When Si-O bond breaking in silicon oxynitride (modeled by the cluster Si(OH)₃-OSi(NH₂)₃) by H2O with assistance from H₃PO₄ in aqueous solution (1 M etchant, 3 more waters treated explicitly, associative channel, distinct from the lowest-lying path found) is calculated with r²SCAN-D4/SMD//B3LYP-D4 (remark: this method missed its lab check), the Gibbs energy barrier at 25 °C (largest rise from the reactants or any minimum reached first) is 78.1 kJ/mol.
When a F–La defect pair (F_O–La_Al) in alpha-Al₂O₃ (R-3c, #167) (charge state +1) is calculated with DFT-r2SCAN (remark: such values missed their lab check), the initial-state O 1s binding-energy shift from the perfect crystal (one atom 3.4 Å from the defect's centre, the 2nd highest in value of 3 sorts there) is 0.45 eV, the initial-state O 1s binding-energy shift from the perfect crystal (one atom 3.4 Å from the defect's centre, the highest in value of 3 sorts there) is 0.68 eV, the initial-state O 1s binding-energy shift from the perfect crystal (one atom 3.6 Å from the defect's centre, the lower in value of 2 sorts there) is 0.40 eV, the initial-state O 1s binding-energy shift from the perfect crystal (one atom 3.6 Å from the defect's centre, the higher in value of 2 sorts there) is 0.46 eV, the initial-state O 1s binding-energy shift from the perfect crystal (one atom 3.9 Å from the defect's centre, the lower in value of 2 sorts there) is 0.40 eV and the initial-state O 1s binding-energy shift from the perfect crystal (mean over 2 atoms 3.9 Å from the defect's centre, the higher in value of 2 sorts there) is 0.61 eV.
We ran optB88-vdW//rev-vdW-DF2 on the reaction Ru(CH2CHCHCH2)(PhEt)* → Ru(cyclo[C(CHCH3)CHCHCHCHCH])(CH2CHCHCH2)* + H* on Ru(0001) precovered with 7.5 CO per nm² (1.59 nm² cell, PhEt: ethylbenzene) (remark: the same calculation in rev-vdW-DF2 missed its lab check on clean surfaces' barriers) and found that its energy of the transition state relative to the gas-phase reactant is -1.17 eV and its energy of the transition state less that on the clean surface, both relative to the gas is 1.57 eV.
We ran PBE0-D3(BJ)/SMD//B3LYP-D4 on cleavage of the Si–C bond in Si(CH₃)(OH)₂-CH₃, a molecular model of low-k organosilicate glass, by aqueous HF (3 more waters included explicitly, 1 mol dm⁻³ etchant, proceeds dissociatively) (remark: this method missed its lab check) and found that its Gibbs energy barrier at 25 °C (largest rise from the reactants or any minimum reached first) is 158.7 kJ/mol and its log10 of the Eyring rate per bond in s⁻¹ (25 °C, 1 mol/L of etchant) is -15.0.